DFT results

freestanding HfO2 membrane with (211) faces and 5 cation layers, derived from the antipolar orthorhombic Pbca polymorph, orientation referred to a 10.0 Å × 5.2 Å × 5.0 Å cell, in-plane strain εxx = εyy = +1.5%, uncovered faces
functional: one-shot HSE06 on r²SCAN+rVV10 orbitals and geometries
remark: not checked against measurements
γ_surf (mean of both faces, relative to the equally strained crystal): 1.3 J m⁻²
energy relative to the unstrained bulk monoclinic (P21/c) phase: 451.8 meV per cation
bulk energy change from the unstrained monoclinic (P21/c) phase to the parent crystal at the slab's strain: 73.7 meV per cation

isolated slab with 6 metal-atom layers built from bulk P21/c ZrO2 in the (100) orientation, 1 HF(ads) per side per cell, cell area 28 Å²
functional: PBEsol on r²SCAN+rVV10 geometries
remark: not checked against measurements
γ_surf (mean of both faces, relative to the crystal and free HF at 0 K): 0.4 J m⁻²
ΔE vs. bulk m-phase (P21/c) and free HF at 0 K: 112.4 meV per cation
adsorption energy per HF relative to the bare film (negative if favorable): -2.086 eV

freestanding Hf0.5Zr0.5O2 membrane with (101) faces and 5 cation layers, derived from the tetragonal P42/nmc polymorph, indexed with a = 3.6 Å, b = 3.6 Å, c = 5.2 Å, Hf and Zr on alternating planes, each surface with 1 added O in peroxide form per 45 Å²
functional: PBEsol on r²SCAN+rVV10 geometries
remark: not checked against measurements
γ_surf (mean of both faces, relative to the crystal and free O2 at 0 K): 1.1 J m⁻²
ΔE vs. bulk m-phase (P21/c) and free O2 at 0 K: 429.9 meV per cation
relative energy of the parent bulk polymorph, referenced to bulk monoclinic P21/c: 106.6 meV per cation
E_ads per O bound as peroxide (vs. bare film + O2, negative if favorable): -0.192 eV
absolute electrostatic potential energy difference between the vacuum regions on either side of the slab: 0.01 eV